DFT results

Formula, Space group, Case, Theory, Remark, Result
α-cristobalite SiO₂(101) surface with 4.9 single silanol groups/nm², -, "reaction O-GaMe2* + glycol → O-GaMe(OCH2CH2OH)* + CH4 (co-reactant's ligand exchange; following O-H* + GaMe3 → O-GaMe2* + CH4; the grafted Ga is bonded to one O and one OH of the surface), lateral cell size 1.63 nm²", HSE06-D3(BJ)//r2SCAN+rVV10 with a ωB97M-V cluster correction, r2SCAN+rVV10 missed its lab check on barriers, activation barrier (from the adsorbed state) 1.52 eV; transition-state energy (relative to the separated reactants) 0.32 eV; reverse barrier (from the adsorbed products) 1.33 eV
MgO (magnesium oxide), No. 225, "Ti–vacancy defect pair (Ti_Mg–V_Mg), lowest-energy structure taken separately for each charge", DFT-HSE06, the supercell may bias an open shell's anisotropy; not checked against measurements, transition level above the valence band top at a hydrostatic volume change of -1.5% (0/-1) 3.998 eV; transition level above the valence band top at a hydrostatic volume change of +1.5% (0/-1) 3.929 eV; transition level above the valence band top at -2% biaxial strain in the (001) plane in the most favourable orientation (0/-1) 3.991 eV; transition level above the valence band top at +2% biaxial strain in the (001) plane in the most favourable orientation (0/-1) 3.861 eV; transition level above the valence band top at -1% strain under uniaxial stress along [110] in the most favourable orientation (0/-1) 3.951 eV; transition level above the valence band top at +1% strain under uniaxial stress along [110] in the most favourable orientation (0/-1) 3.898 eV
Ir(C₂H₄)₂(acac) adsorbate on Ir(111) in the presence of 6.2 pre-adsorbed CH₃ per nm², -, "1.61 nm² cell, acac: acetylacetonate", rev-vdW-DF2, -, net Bader charge on the adsorbate 0.09 e; work function change on adsorption -0.28 eV; highest harmonic wavenumber of the adsorbate 3107 cm-1
ligand-exchange pathway from WBr₅ + SiH₂Cl₂ to WBr₄Cl + SiH₂BrCl in the gas phase, -, -, ωB97M-V//ωB97X-D3(BJ), not checked against measurements; strong spin-orbit coupling is left out, "activation enthalpy at 298 K (from separated reactants, doublet path) 63.9 kJ/mol"
"freestanding Hf₀.₅Zr₀.₅O₂ membrane with (101) faces and 6 cation layers, derived from the tetragonal P42/nmc polymorph", -, "indexed on a 3.6 × 3.6 × 5.2 Å cell, Hf and Zr in alternate planes, 1×2 cell, bare, doped with 1 Si for Hf per 90 Å² cell, dopants in the middle layers", r2SCAN on r2SCAN+rVV10 geometries, not checked against measurements; its sign can depend on which middle layer the dopants took, change on doping in the vacuum-level step (face with the higher vacuum level before doping minus face with the lower vacuum level before doping) -0.03 eV
amorphous In-Ga-Zn oxide (In:Ga:Zn = 1:2:1), -, "O atom (bonded to 1 In, 1 Ga and 1 Zn; 3.09 Å from the defect) at interstitial H (charge -1; as H on metal; nearest metals In at 1.7 Å, Ga at 2.5 Å, Ga at 3.1 Å, Ga at 3.1 Å and In at 3.2 Å)", DFT-r2SCAN, "not checked against measurements; a learned potential made the glass; usually not the lowest form at this charge; without the cell's charged background, about 0.2 eV higher per unit of positive charge; with the core hole its sign may differ", initial-state O 1s binding-energy shift (relative to its element's mean in the defect-free film) -0.49 eV; initial-state O 1s binding-energy shift (relative to the same atom without the defect) 0.05 eV
uncovered (111) face of platinum, -, "O atom (bonded to O, and to 2 Pt of the surface) of intact adsorbed O2, surface coverage 0.94 nm⁻²", r2SCAN ΔSCF on r2SCAN+rVV10 geometries, -, "core-level O 1s binding energy (from the Fermi level, calibrated to one measured line) 531.30 eV"
wurtzite GaN, P63mc, "Ge on Ga's site next to a vacancy of N, charge +1, spin 1/2, about C3v symmetry, nucleus: N with 1 Ge at 1.92 Å and 3 Ga at 1.97 Å, 1.92 Å from the atom with the most spin, mean of 3 alike", DD-PBE0 on HSE06 geometries, -, isotropic ¹⁴N hyperfine coupling a 23.6 MHz; axial ¹⁴N hyperfine coupling b (A∥ = a + 2b) 3.33 MHz; quadrupole coupling eQVzz/h of ¹⁴N 0.94 MHz; net spin on the atom (in its Voronoi cell) 0.067 electrons
protonolysis reaction GeH₄(g) + HBr(g) → GeH₃Br(g) + H₂(g), -, -, PW6B95-D3(BJ)//ωB97X-D3(BJ), -, reaction enthalpy at 298 K -64.5 kJ/mol
Pd₂Al₃, No. 164, "unsupported (0001) film with a thickness of 2.06 nm, made, slab of 20 atomic layers cleaved to leave Al 1.02 Å above the underlying Pd plane on each face", RPBE on rescaled r2SCAN geometries, not checked against measurements, excess energy over the bulk crystal (0 K) 0.130 eV/atom; excess energy per nominal surface area (0 K) 1.31 J/m²
"As monovacancy near the interface of Al₂O₃-capped, Ga-terminated GaAs(001)", -, "1.7 Å from interface 1 toward the GaAs bulk, top cation-terminated (001) GaAs/Al₂O₃ boundary, bonds to 4 Ga", DFT-HSE06, one site in one model; a metastable level; the defect moves or rebonds away from this site; includes a wider rearrangement of the stack; a lower state of another sort isn't counted; not converged with the cell's size; this method missed its lab check, transition level above valence band of GaAs (+1/0) 0.91 eV; transition level below conduction band of GaAs (+1/0) 0.34 eV; transition level above valence band of amorphous Al2O3 (+1/0) 3.67 eV; transition level below conduction band of amorphous Al2O3 (+1/0) 1.77 eV
a-InGaZnO₄ (cooling rate 3 K/ps), -, "In atom (bonded to 5 O; 3.36 Å from the defect) at interstitial H (charge +1; as a hydroxyl; nearest metals Ga at 2.4 Å, Zn at 2.5 Å, In at 2.6 Å, In at 3.1 Å and Zn at 3.1 Å)", DFT-r2SCAN, "not checked against measurements; a learned potential made the glass; without the cell's charged background, about 0.2 eV higher per unit of positive charge; with the core hole its sign may differ", initial-state In 1s binding-energy shift (relative to its element's mean in the defect-free film) 0.50 eV; initial-state In 1s binding-energy shift (relative to the same atom without the defect) 0.16 eV